DFT results

nitrided SiO$_{2}$ on the 4H-SiC{0001} faces, Si atom (bonded to 1 H at 1.48 Å and 3 C at 1.87 to 1.88 Å; bonded to the added H; 0.8 Å into the 4H-SiC from the interface at the Si face (0001) of 4H-SiC) at interstitial H (charge -1; 0.7 Å into the amorphous SiO2 from the interface at the Si face (0001) of 4H-SiC) in a stack
functional: HSE06
remark: one small model of the interface
intrinsic-atomic-orbital (IAO) charge of Si (ground state): 0.91 e

nitrided SiO2 on Si0.75Ge0.25(110) strained to Si, Si atom (bonded to 1 O at 1.60 Å, 1 N at 1.78 Å and 2 Si at 2.32 to 2.41 Å; 1.8 Å from the defect's centre; 0.7 Å into the Si0.75Ge0.25 from the interface) at an N dangling bond (backed by two Si) (charge +1; 0.2 Å into the Si0.75Ge0.25 from the interface) in a stack
functional: HSE06
remark: one small model of the interface; the defect has rebonded away from its first site
intrinsic-atomic-orbital (IAO) charge of Si (ground state): 0.90 e